We ran r²SCAN+SOC on the (11-20) NbTaHf surface (P3m1) (thickness t = 4.7 Å) and found that its mean density of states in a window of roughly ±0.2 eV centred on EF is 1.271 states/eV per atom.
We ran GGA-PBEsol on the (110) Co2Zr3Mg surface (P4/mmm) (thickness t = 6.5 Å) and found that its vacuum work function is 3.76 eV.
When CdRb2O2 (Pbcn) is calculated with PBEsol+D3, the calculated minimum direct band gap is 1.356 eV.
When a (010) film of WPt3Ni (about 14 Å thick (on the ordered crystal's own axes), with Pd for the outermost Pt) is calculated with DFT-LDA, the vacuum work function is 4.90 eV.
When a 2D sheet of In2SSeTe (Cm) (3-layer-thick film) is calculated with HSE06+D3(BJ) (remark: doubtful), the vacuum work function is 5.24 eV.
We ran GGA-PBEsol on the (010) CdCa2Sb2 surface (Pnma) (thickness t = 6.9 Å) and found that its IP is 4.12 eV.
When ZrMgSb2 (P-3m1) is calculated with GGA-PBEsol, the Debye temperature from elastic constants is 272.6 K.
When the (10-11) yttrium disilicide surface (P6/mmm) (thickness t = 7.8 Å) is calculated with r2SCAN meta-GGA (remark: doubtful), the mean density of states in a window of roughly ±0.2 eV centred on EF is 0.310 states/eV per atom.
We ran HSE06 hybrid DFT on Al5Fe3 (P4/mmm) (remark: doubtful: it includes the strain energy of another functional's geometry) and found that its enthalpy of formation is 0.01 eV atom⁻¹.
When Cu substituting for Hg in Cd3HgS3Se (Cm) (1 in 4) is calculated with r2SCAN meta-GGA (remark: doubtful: the moment doesn't fit the electron count, so bands are partly filled on this k-mesh), the total spin moment per cell is 0.850 μB and the maximum atom-resolved spin moment is 0.317 μB.
We ran HISS on the (010) α-osmium tetraphosphide surface (thickness t = 9.3 Å) and found that its calculated minimum direct band gap is 1.231 eV. In experiments on bulk OsP4 (h, triclinic, P-1), the band gap is 0.6 eV (powder, 450 to 500 K, thermal gap, twice the resistivity activation energy, resistivity vs temperature).
When CuAuK4As2 (C2/m) is calculated with HSE06 hybrid DFT, the calculated maximum gap around the Fermi energy is 1.691 eV and the calculated HOMO-LUMO energy gap ΔEHL is 1.691 eV.
When a 2D sheet of stannous monofluorophosphate (P2_1/c) (1L nanosheet) is calculated with rVV10, the cleaving energy is 0.36 J m-2.
When the (100) surface of AlAsO4 (Cmmm) (15.0 Å film) is calculated with r2SCAN meta-GGA, the surface formation energy is 2.57 J m-2.
We ran PET-OMat-S (machine-learned potential) on the (110) NiCo2 surface (I4/mmm) (thickness t = 5.2 Å) and found that its surface formation energy is 2.55 J m-2.
We ran HLE16 on a Ta substitutional on W (Ta_{W}) (next to 6 Se) in MoW3S2Se6 (Cm) (1 of 6 replaced) and found that its calculated maximum gap around the Fermi energy is 0.855 eV and its calculated HOMO-LUMO energy gap ΔEHL is 0.000 eV.